First-principles data

We ran DFT-r2SCAN on Na4Dy3PuS8 (R-3m) and found that its electron effective mass is 8.10 m_e. We ran DFT-r2SCAN on RhPt2Ge4 (C2/m) and found that its mean Bader basin volume (Rh) is 17.2 Å³, its mean Bader basin volume (Pt) is 19.9 Å³ and its mean Bader basin volume (Ge) is 15.2 Å³. When C6H8CdI2N4 (C2/c) is calculated with r2SCAN+rVV10, the energy above hull is 221 meV/atom, the cohesive energy is 4.32 eV/atom, the density is 2.95 g/cm³ and the formation energy with spin-orbit coupling is -0.108 eV/atom. When YNi3Ga2 (P6/mmm) is calculated with DFT-r2SCAN, the interband ε2 (0.5 eV) is 81, the interband ε2 (0.75 eV) is 52, the interband ε2 (1 eV) is 33, the interband ε2 (1.25 eV) is 25, the interband ε2 (1.5 eV) is 24 and the interband ε2 (2 eV) is 19. When AuInGa (F-43m) is calculated with DFT-r2SCAN, the formation energy is -0.23 eV/atom. When Sr3Rh4Zn4 (I-43m) is calculated with DFT-r2SCAN (remark: metallic, and in good metals electrons carry most of the heat), the bulk over shear modulus is 2.21, the longitudinal sound speed is 4.41 km/s, the transverse sound speed is 2.35 km/s, the mean sound speed is 2.62 km/s, the Debye temperature is 283 K and the minimum lattice thermal conductivity is 0.66 W/(m K). When C21H16NOP (P-1) is calculated with r2SCAN+rVV10, the electrons per atom (filled shells, O 2p) is 4.7, the band centre from the valence band top (filled shells, O 2p) is -3.30 eV, the electrons per atom (filled shells, N 2p) is 3.7 and the band centre from the valence band top (filled shells, N 2p) is -6.43 eV. We ran DFT-r2SCAN on NiPd6Al2 (Fmmm) and found that its shear modulus is 58.1 GPa, its Young's modulus is 157 GPa, its Poisson ratio is 0.35, its density is 9.86 g/cm³, its hydrostatic bulk modulus is 171 GPa and its universal anisotropy index is 1.3. When MnIr5 (Cm) is calculated with DFT-r2SCAN, the resistivity times mean free path along worst axis is 17.0 ×10⁻¹⁶ Ω m². When Na3BaSr2BiSb2 (Amm2) is calculated with r2SCAN+rVV10, the energy above hull is 3 meV/atom, the cohesive energy is 2.97 eV/atom, the density is 4.66 g/cm³ and the formation energy with spin-orbit coupling is -1.001 eV/atom. We ran r2SCAN+rVV10 on ordered Sn3PTe0.5Se1.5 (C2/m) and found that its plasma frequency is 4.41 eV, its rms Fermi velocity is 7.14 ×10⁵ m/s, its resistivity times mean free path is 19.3 ×10⁻¹⁶ Ω m², its lowest plasma frequency is 4.02 eV, its highest plasma frequency is 4.60 eV and its resistivity times mean free path along best axis is 17.6 ×10⁻¹⁶ Ω m². We ran r2SCAN+rVV10 shifted to the HSE06 gap on K2SrCl4 (Pbam) and found that its refractive index at long wavelengths is 1.59, its electronic permittivity is 2.51, its refractive index at 589 nm is 1.60, its birefringence at long wavelengths is 0.006, its birefringence at 589 nm is 0.007 and its Abbe number is 50. When Sr2Pd3Cu (P63/mmc) is calculated with DFT-r2SCAN, the interband ε2 (0.5 eV) is 32, the interband ε2 (0.75 eV) is 37, the interband ε2 (1 eV) is 25, the interband ε2 (1.25 eV) is 25, the interband ε2 (1.5 eV) is 24 and the interband ε2 (2 eV) is 18. We ran DFT-r2SCAN on Ag6(PF6)F6 (R-3) and found that its resistivity times mean free path along worst axis is 388 ×10⁻¹⁶ Ω m² and its spin polarisation of current is -99 %. We ran DFT-r2SCAN on Co2Ni6Ir (C2/m) and found that its formation energy is 0.01 eV/atom. We ran r2SCAN+rVV10 on La6P5Te (C2/m) and found that its interband ε2 (3 eV) is 7.5 and its interband ε2 (5 eV) is 7.3. When BaLaInO4 (Pca21) is calculated with DFT-r2SCAN, the distance to the next valence band is 0.00 eV. When NaBeB3O6 (Pna21) is calculated with r2SCAN with spin–orbit coupling, the r2SCAN gap with the coupling is 6.06 eV. When BaNiRh2 (R-3m) is calculated with DFT-r2SCAN, the quadrupole coupling size (Ni) is 9.51 MHz, the highest NQR line (Ni) is 4.76 MHz, the field gradient Vzz (Rh) is 1.37 ×10²¹ V/m² and the field gradient's asymmetry (Rh) is 0.00. When KSr2PuCl8 (P2/m) is calculated with r2SCAN+rVV10 shifted to the HSE06 gap, the refractive index at 589 nm (perpendicular to the ab plane) is 1.60, the refractive index at 589 nm (along a) is 1.61 and the refractive index at 589 nm (along b) is 1.63. When La8RuCu2 (C2/m) is calculated with DFT-r2SCAN, the unscreened plasma energy of free electrons is 2.46 eV, the least unscreened plasma energy over polarisations is 1.95 eV, the lowest plasmon is 10.49 eV, the plasmonic quality −ε1/ε2 at 633 nm is 0.38, the sunlight absorbed by an opaque piece is 35 % and the daylight through a 10 nm film is 22 %. When MgZrIr (Pnma) is calculated with DFT-r2SCAN, the mean Bader charge (Mg) is 1.51 e, the mean Bader charge (Zr) is 1.50 e and the mean Bader charge (Ir) is -3.01 e. We ran DFT-r2SCAN on Y2Au3Ga4Al (P-4m2) and found that its nearest neighbours (Au–Ga) is 2.47 Å, its nearest neighbours (Ga–Al) is 2.61 Å and its nearest neighbours (Y–Ga) is 3.13 Å. When La4NSeS2 (P2/m) is calculated with DFT-r2SCAN, the states at the Fermi level per eV per atom of its element (La 5d) is 0.67, the states at the Fermi level per eV per atom of its element (La 4f) is 0.13, the states at the Fermi level per eV per atom of its element (N 2p) is 0.058, the states at the Fermi level per eV per atom of its element (Se 4p) is 0.043 and the states at the Fermi level per eV per atom of its element (S 3p) is 0.067. We ran DFT-r2SCAN on GaAm2SbO7 (Imma) and found that its mean Bader charge (Ga) is 2.01 e, its mean Bader charge (Am) is 2.09 e, its mean Bader charge (Sb) is 3.05 e and its mean Bader charge (O) is -1.32 e. We ran r2SCAN with spin–orbit coupling on La4AsP2N (Cmcm) and found that its valence spin splitting is 0.00 meV, its valence spin splitting coefficient α is 0.00 eV Å, its conduction spin splitting is 0.00 meV and its conduction spin splitting coefficient α is 0.00 eV Å. We ran r2SCAN+rVV10 on Na3PmTb2Te6 (C2/m) and found that its electron mass (along b) is 0.39 m_e, its electron mass (along a) is 0.39 m_e and its electron mass (normal to the ab plane) is 0.60 m_e. When VCrGaC (P-6m2) is calculated with DFT-r2SCAN, the formation energy is -0.34 eV/atom. We ran DFT-r2SCAN on Mn2Cu3Ge (P63/mmc) and found that its formation energy is -0.12 eV/atom. We ran DFT-r2SCAN on Au8Zn2Al3 (Cmmm) and found that its states at the Fermi level per eV per atom of its element (Au 5d) is 0.080, its states at the Fermi level per eV per atom of its element (Zn 3d) is 0.006 and its states at the Fermi level per eV per atom of its element (Al 3p) is 0.30. When DyNiGe (Pnma) is calculated with DFT-r2SCAN, the unscreened plasma energy of free electrons is 3.56 eV, the least unscreened plasma energy over polarisations is 3.15 eV, the lowest plasmon is 16.05 eV, the sunlight absorbed by an opaque piece is 51 %, the daylight through a 10 nm film is 33 % and the width of hyperbolic range is 0.00 eV. We ran r2SCAN+rVV10 on As2Te3O11 (P-1) and found that its elastic constant (C45) is -8.5 GPa, its elastic constant (C46) is -9.0 GPa and its elastic constant (C56) is 12.2 GPa.